gaseous Te(NMe2)2 by PBE0-D3(BJ) -> electric dipole moment 1.40 D, HOMO level -5.94 eV, calculated HOMO-LUMO energy gap 5.58 eV, ZPE 429.7 kJ mol⁻¹, standard absolute molar entropy, 298 K 414 J/(mol K), wavenumber of the strongest IR-active mode in the harmonic approximation 3033 1/cm
gaseous AuMe3(OH2) by PBE0-D3(BJ) -> electric dipole moment 3.14 D, HOMO level -6.24 eV, calculated HOMO-LUMO energy gap 5.15 eV, ZPE 350.8 kJ mol⁻¹, standard absolute molar entropy, 298 K 424 J/(mol K), wavenumber of the strongest IR-active mode in the harmonic approximation 477 1/cm
gaseous ZnC7H20N2Si, the monomer of Zn2(C5H15N2Si)2(Et)2 (C5H15N2Si has SMILES CN(C)[N-][Si](C)(C)C), from the crystal with space group P-1, 1 formula unit per primitive cell, an ordered model of a disordered crystal by rev-vdW-DF2 -> dipole moment μ 0.85 D
gaseous Hf(C5Me5)(iPr-famd)Cl2, from the crystal with space group P212121, 4 formula units per primitive cell, hypothetical packing copied from the Zr analogue, an ordered model of a disordered crystal by rev-vdW-DF2 -> dipole moment μ 4.84 D, mean distance between bonded hafnium and chlorine atoms 2.399 Å, mean distance between bonded hafnium and nitrogen atoms 2.220 Å, mean distance between bonded hafnium and carbon atoms 2.488 Å
gaseous W(CO)4(SMe2), name: tetracarbonyl(dimethyl sulfide)tungsten by ωB97M-V without VV10//ωB97X-D3(BJ) -> μ 6.91 D
gaseous NiCp(OH), name: (cyclopentadienyl)(hydroxo)nickel by ωB97M-V without VV10//ωB97X-D3(BJ) -> μ 1.87 D
gaseous GeMe2(OMe)2 by PBE0-D3(BJ) -> electric dipole moment 0.88 D, HOMO level -7.59 eV, calculated HOMO-LUMO energy gap 7.32 eV, ZPE 413.0 kJ mol⁻¹, standard absolute molar entropy, 298 K 448 J/(mol K), wavenumber of the strongest IR-active mode in the harmonic approximation 1115 1/cm
gaseous SF2 by PBE0-D3(BJ) -> electric dipole moment 0.98 D, HOMO level -7.26 eV, calculated HOMO-LUMO energy gap 5.42 eV, ZPE 12.2 kJ mol⁻¹, standard absolute molar entropy, 298 K 258 J/(mol K), wavenumber of the strongest IR-active mode in the harmonic approximation 828 1/cm
an isolated pair of neutral K and As atoms, lowest electronic state found, positive if the As end is positive by scalar-relativistic r2SCAN -> electric dipole moment μ(r = 0.2 Å) -0.15 D, electric dipole moment μ(r = 0.25 Å) -0.55 D, electric dipole moment μ(r = 0.3 Å) -2.62 D, electric dipole moment μ(r = 0.35 Å) -3.79 D, electric dipole moment μ(r = 0.4 Å) -4.52 D, electric dipole moment μ(r = 0.45 Å) -5.55 D
gaseous PtBr2 by PBE0-D3(BJ) (remark: spin-orbit coupling is treated only roughly) -> electric dipole moment 0.00 D, HOMO level -8.20 eV, calculated HOMO-LUMO energy gap 3.15 eV, ZPE 4.0 kJ mol⁻¹, standard absolute molar entropy, 298 K 304 J/(mol K), wavenumber of the strongest IR-active mode in the harmonic approximation 313 1/cm
isolated neutral F–Hf atom pair, lowest electronic state found, positive if the Hf end is positive by scalar-relativistic r2SCAN -> electric dipole moment μ(r = 0.2 Å) -1.06 D, electric dipole moment μ(r = 0.25 Å) -1.68 D, electric dipole moment μ(r = 0.3 Å) -2.34 D, electric dipole moment μ(r = 0.35 Å) -0.33 D, electric dipole moment μ(r = 0.4 Å) 0.19 D, electric dipole moment μ(r = 0.45 Å) 1.34 D
an isolated pair of neutral Y and Zr atoms, lowest electronic state found, positive if the Zr end is positive by scalar-relativistic r2SCAN -> electric dipole moment μ(r = 0.3 Å) -0.41 D, electric dipole moment μ(r = 0.35 Å) -0.53 D, electric dipole moment μ(r = 0.4 Å) 0.76 D, electric dipole moment μ(r = 0.45 Å) 0.00 D, electric dipole moment μ(r = 0.5 Å) -0.12 D, electric dipole moment μ(r = 0.6 Å) -0.32 D
gaseous Pt(CO)2(NH3), name: amminedicarbonylplatinum by ωB97M-V without VV10//ωB97X-D3(BJ) -> μ 5.70 D
gaseous Fe(CO)2(NO), name: dicarbonyl(nitrosyl)iron by ωB97M-V without VV10//ωB97X-D3(BJ) (remark: spin-contaminated) -> μ 2.37 D
gaseous Cu(hfac)(PEt3), hfac: hexafluoroacetylacetonato by PBE0-D3(BJ) -> electric dipole moment 7.21 D, HOMO level -6.44 eV, calculated HOMO-LUMO energy gap 4.51 eV, ZPE 703.0 kJ mol⁻¹, standard absolute molar entropy, 298 K 722 J/(mol K), wavenumber of the strongest IR-active mode in the harmonic approximation 1230 1/cm
isolated neutral Na–Os atom pair, lowest electronic state found, positive if the Os end is positive by scalar-relativistic r2SCAN -> electric dipole moment μ(r = 2 Å) -4.49 D, electric dipole moment μ(r = 2.2 Å) -4.84 D, electric dipole moment μ(r = 2.4 Å) -5.29 D
gaseous ScH3, name: scandium trihydride by ωB97M-V without VV10//ωB97X-D3(BJ) -> μ 0.03 D
isolated neutral Ga–In atom pair, lowest electronic state found, positive if the In end is positive by scalar-relativistic r2SCAN -> electric dipole moment μ(r = 2.2 Å) 0.43 D, electric dipole moment μ(r = 2.4 Å) 0.48 D
isolated neutral Ag–La atom pair, lowest electronic state found, positive if the La end is positive by scalar-relativistic r2SCAN -> electric dipole moment μ(r = 0.8 Å) -1.59 D, electric dipole moment μ(r = 0.9 Å) -0.11 D, electric dipole moment μ(r = 1 Å) 1.83 D, electric dipole moment μ(r = 1.1 Å) 4.06 D, electric dipole moment μ(r = 1.2 Å) 5.51 D, electric dipole moment μ(r = 1.3 Å) 6.45 D
gaseous SiF3(SH) by PBE0-D3(BJ) -> electric dipole moment 1.58 D, HOMO level -8.58 eV, calculated HOMO-LUMO energy gap 7.91 eV, ZPE 50.2 kJ mol⁻¹, standard absolute molar entropy, 298 K 331 J/(mol K), wavenumber of the strongest IR-active mode in the harmonic approximation 867 1/cm
gaseous PhSH, name: benzenethiol by ωB97M-V without VV10//ωB97X-D3(BJ) -> μ 1.05 D
gaseous Pd(CO)4 by PBE0-D3(BJ) -> electric dipole moment 0.00 D, HOMO level -7.58 eV, calculated HOMO-LUMO energy gap 6.62 eV, ZPE 76.6 kJ mol⁻¹, standard absolute molar entropy, 298 K 427 J/(mol K), wavenumber of the strongest IR-active mode in the harmonic approximation 2156 1/cm
gaseous Ge(vinyl), name: vinylgermanium by ωB97M-V without VV10//ωB97X-D3(BJ) -> μ 0.84 D
gaseous CuCp(NH3), name: ammine(cyclopentadienyl)copper by ωB97M-V without VV10//ωB97X-D3(BJ) -> μ 6.42 D
isolated neutral B–Y atom pair, lowest electronic state found, positive if the Y end is positive by scalar-relativistic r2SCAN -> electric dipole moment μ(r = 0.9 Å) 4.24 D, electric dipole moment μ(r = 1 Å) 5.03 D, electric dipole moment μ(r = 1.1 Å) 5.69 D, electric dipole moment μ(r = 1.2 Å) 6.14 D, electric dipole moment μ(r = 1.3 Å) 6.31 D, electric dipole moment μ(r = 1.4 Å) 6.34 D
isolated neutral Be–Br atom pair, lowest electronic state found, positive if the Br end is positive by scalar-relativistic r2SCAN -> electric dipole moment μ(r = 0.8 Å) 1.99 D, electric dipole moment μ(r = 0.9 Å) 1.92 D, electric dipole moment μ(r = 1 Å) 1.74 D, electric dipole moment μ(r = 1.1 Å) 1.66 D, electric dipole moment μ(r = 1.2 Å) 1.58 D, electric dipole moment μ(r = 1.3 Å) 1.45 D
gaseous HfH2F2, name: difluorodihydridohafnium by ωB97M-V without VV10//ωB97X-D3(BJ) -> μ 0.34 D
gaseous AlMe2(NSi2H6), NSi2H6: disilylamido by PBE0-D3(BJ) -> electric dipole moment 1.32 D, HOMO level -7.60 eV, calculated HOMO-LUMO energy gap 7.01 eV, ZPE 336.1 kJ mol⁻¹, standard absolute molar entropy, 298 K 450 J/(mol K), wavenumber of the strongest IR-active mode in the harmonic approximation 941 1/cm
gaseous InBr3(NCMe), name: (acetonitrile)tribromoindium by ωB97M-V without VV10//ωB97X-D3(BJ) -> μ 9.15 D
gaseous Cu2(C5H10NSe2)4 (C5H10NSe2 has SMILES CCN(CC)C(=[Se])[Se-]), from the crystal with space group P21/c, 2 formula units per primitive cell by rev-vdW-DF2 -> dipole moment μ 0.00 D, mean distance between bonded copper and selenium atoms 2.515 Å
isolated neutral Tc–Tl atom pair, lowest electronic state found, positive if the Tl end is positive by scalar-relativistic r2SCAN -> electric dipole moment μ(r = 0.4 Å) -3.47 D, electric dipole moment μ(r = 0.45 Å) -2.45 D, electric dipole moment μ(r = 0.5 Å) -3.98 D, electric dipole moment μ(r = 0.6 Å) -6.06 D, electric dipole moment μ(r = 0.7 Å) -5.29 D, electric dipole moment μ(r = 0.8 Å) -5.05 D
gaseous C2H6 by PBE0-D3(BJ) -> dipole moment μ 0.00 D, HOMO energy -9.56 eV, calculated HOMO–LUMO energy gap 9.49 eV, zero-point energy 196.1 kJ mol⁻¹, S⦵ at 298 K 228 J/(mol K)